## IrPt4Ni5 (No. 123), Pd_Pt (site 2 of 2), 12.5% Pd doping
PBEsol results
length of lattice vector a: 2.669 angstrom
c-axis lattice parameter: 17.79 angstrom
average bond length at the dopant site (12 nearest neighbors): 2.628 angstrom
per-atom volume change ΔV/V0: -0.180 %

## Co2PtNi (No. 123)
r2SCAN results
length of lattice vector a: 3.594 angstrom
c-axis lattice parameter: 3.729 angstrom

## BaSrZnP2 (No. 36)
HSE06 results
length of lattice vector a: 4.298 angstrom
b: 16.71 angstrom
c-axis lattice parameter: 7.505 angstrom
crystal density: 4.341 g/cm³
avg. NN distance rNN: 2.748 angstrom
minimum atomic pair distance r_min: 2.504 angstrom

## Hf3AlN2 (No. 194), Ge_Al, sublattice concentration 1/8
r2SCAN results
length of lattice vector a: 3.169 angstrom
c-axis lattice parameter: 19.58 angstrom
average bond length at the dopant site (12 nearest neighbors): 3.023 angstrom
per-atom volume change ΔV/V0: -0.369 %

## TaCrB2 (Pm)
r2SCAN results
length of lattice vector a: 3.133 angstrom
b: 3.033 angstrom
c-axis lattice parameter: 4.426 angstrom
crystal density: 10.75 g/cm³
avg. NN distance rNN: 2.045 angstrom
average distance between Ta and its 7 nearest neighbours: 2.340 angstrom

## RuB (ruthenium monoboride) (No. 187), Cd_Ru, sublattice concentration 1/18
r2SCAN results
length of lattice vector a: 2.891 angstrom
c-axis lattice parameter: 2.842 angstrom
average bond length at the dopant site (6 nearest neighbors): 2.348 angstrom
per-atom volume change ΔV/V0: 2.021 %

## ScTe4 (No. 124)
r2SCAN results
length of lattice vector a: 6.446 angstrom
c-axis lattice parameter: 7.793 angstrom
crystal density: 5.697 g/cm³
avg. NN distance rNN: 2.910 angstrom
minimum atomic pair distance r_min: 2.879 angstrom

## Ba4Ta2O9 (No. 176), Sc_Ta, sublattice concentration 1/4
r2SCAN results
length of lattice vector a: 6.105 angstrom
c-axis lattice parameter: 16.61 angstrom
average bond length at the dopant site (3 nearest neighbors): 2.028 angstrom
per-atom volume change ΔV/V0: 0.807 %

## orthorhombic ruthenium diboride, Sb_Ru, 25% Sb doping
r2SCAN results
length of lattice vector a: 2.922 angstrom
b: 4.779 angstrom
c-axis lattice parameter: 4.133 angstrom
average bond length at the dopant site (8 nearest neighbors): 2.357 angstrom
per-atom volume change ΔV/V0: 7.109 %

## AgAlGeSe4 (No. 82)
HSE06 results
length of lattice vector a: 5.880 angstrom
c-axis lattice parameter: 10.40 angstrom

## stannite-type Cu2CdGeTe4, Re_Cu, sublattice concentration 1/8
r2SCAN results
length of lattice vector a: 6.199 angstrom
c-axis lattice parameter: 12.13 angstrom
average bond length at the dopant site (4 nearest neighbors): 2.553 angstrom
per-atom volume change ΔV/V0: 1.649 %

## MnFe4Pt4Ni (No. 99), Au_Pt (site 3 of 4), 6.25% Au doping
r2SCAN results
remark: not the ground state
length of lattice vector a: 2.740 angstrom
c-axis lattice parameter: 18.18 angstrom
average bond length at the dopant site (12 nearest neighbors): 2.735 angstrom
per-atom volume change ΔV/V0: 0.364 %

## HZnOF (No. 62), Hg_Zn, sublattice concentration 1/8
r2SCAN results
length of lattice vector a: 10.48 angstrom
b: 3.191 angstrom
c-axis lattice parameter: 4.661 angstrom
average bond length at the dopant site (6 nearest neighbors): 2.321 angstrom
per-atom volume change ΔV/V0: 4.390 %

## Nb13W3 (Amm2)
r2SCAN results
length of lattice vector a: 6.522 angstrom
b: 9.277 angstrom
c-axis lattice parameter: 9.264 angstrom

## TaCo4Al3 (I4/mmm), Zn substituting for Al (site 2 of 2), 1 in 12
r2SCAN results
length of lattice vector a: 4.108 angstrom
c-axis lattice parameter: 11.57 angstrom
average bond length at the dopant site (8 nearest neighbors): 2.510 angstrom
per-atom volume change ΔV/V0: 0.016 %

## RhIn2S4 (No. 74), P_S (next to 3 In and 1 Rh), sublattice concentration 1/16
r2SCAN results
length of lattice vector a: 7.477 angstrom
b: 7.629 angstrom
c-axis lattice parameter: 10.45 angstrom
average bond length at the dopant site (4 nearest neighbors): 2.472 angstrom
per-atom volume change ΔV/V0: 0.043 %

## Hf2Se3Te (No. 156), P_Te (site 1 of 2), sublattice concentration 1/8
r2SCAN+D3(BJ) results
length of lattice vector a: 3.785 angstrom
c-axis lattice parameter: 25.42 angstrom
average bond length at the dopant site (3 nearest neighbors): 2.530 angstrom
per-atom volume change ΔV/V0: -1.058 %

## Cd3Zn5O8 (P3m1)
r2SCAN results
length of lattice vector a: 3.338 angstrom
c-axis lattice parameter: 22.14 angstrom

## PbSnS2 (No. 156)
r2SCAN+rVV10 results
length of lattice vector a: 3.986 angstrom
c-axis lattice parameter: 7.792 angstrom

## Hf4InSn (No. 124)
r2SCAN results
length of lattice vector a: 6.929 angstrom
c-axis lattice parameter: 5.544 angstrom

## monoclinic lanthanum orthotantalate, Ce_La, sublattice concentration 1/4
PBEsol results
length of lattice vector a: 7.623 angstrom
b: 5.502 angstrom
c-axis lattice parameter: 7.771 angstrom
average bond length at the dopant site (8 nearest neighbors): 2.488 angstrom
per-atom volume change ΔV/V0: -0.622 %

## MnBi2GeS6 (R3), Cd substituting for Bi (site 1 of 2), 1 in 6
r2SCAN results
remark: not the ground state; doubtful: the run may have ended in a false, metastable or unconverged electronic or spin state
length of lattice vector a: 6.650 angstrom
c-axis lattice parameter: 17.36 angstrom
per-atom volume change ΔV/V0: -2.866 %

## SrCaAg2As2 (No. 164)
r2SCAN results
length of lattice vector a: 4.500 angstrom
c-axis lattice parameter: 8.062 angstrom
crystal density: 5.794 g/cm³
avg. NN distance rNN: 2.820 angstrom
minimum atomic pair distance r_min: 2.599 angstrom

## KFeO2 (I-42d)
HSE06 results
length of lattice vector a: 5.622 angstrom
c-axis lattice parameter: 8.063 angstrom

## In2Ga3AlAs6 (No. 115), Sn_Ga (site 2 of 2), sublattice concentration 1/6
r2SCAN results
length of lattice vector a: 4.159 angstrom
c-axis lattice parameter: 17.61 angstrom
average bond length at the dopant site (4 nearest neighbors): 2.658 angstrom
per-atom volume change ΔV/V0: 3.151 %

## Nb6IrSn (No. 200), Pb_Sn, sublattice concentration 1/4
r2SCAN results
length of lattice vector a: 5.225 angstrom
average bond length at the dopant site (12 nearest neighbors): 2.967 angstrom
per-atom volume change ΔV/V0: 0.376 %

## AcLaS4 (No. 8)
HSE06 results
length of lattice vector a: 8.216 angstrom
b: 5.147 angstrom
c-axis lattice parameter: 7.757 angstrom
crystal density: 5.056 g/cm³
avg. NN distance rNN: 2.627 angstrom
β (conventional cell): 98.29 deg

## Nb4VC5 (C2/m), S substituting for C (next to 4 Nb and 2 V), 1 in 15
r2SCAN results
length of lattice vector a: 10.51 angstrom
b: 3.158 angstrom
c-axis lattice parameter: 7.739 angstrom
average bond length at the dopant site (6 nearest neighbors): 2.449 angstrom
per-atom volume change ΔV/V0: 3.005 %

## Cu10Sn3 (P63/m), Ni substituting for Cu (site 1 of 4), 1 in 20
r2SCAN results
length of lattice vector a: 7.247 angstrom
c-axis lattice parameter: 7.862 angstrom
average bond length at the dopant site (6 nearest neighbors): 2.621 angstrom
per-atom volume change ΔV/V0: -0.723 %

## ScPdSi, (11-20) film, about 11 Å thick (on the ordered crystal's own axes)
PBEsol results
length of lattice vector a: 6.274 angstrom
b: 7.318 angstrom
avg. NN distance rNN: 2.539 angstrom
out-of-plane distance between the outermost atoms: 8.512 angstrom

## Sc2InN3 (P2/m), Ga substituting for In, 1 in 4
r2SCAN results
length of lattice vector a: 5.550 angstrom
b: 3.197 angstrom
c-axis lattice parameter: 7.817 angstrom
average bond length at the dopant site (6 nearest neighbors): 2.208 angstrom
per-atom volume change ΔV/V0: -2.158 %

## HfNi2Cu (No. 139)
r2SCAN results
length of lattice vector a: 3.782 angstrom
c-axis lattice parameter: 7.288 angstrom
crystal density: 11.45 g/cm³
avg. NN distance rNN: 2.626 angstrom
minimum atomic pair distance r_min: 2.626 angstrom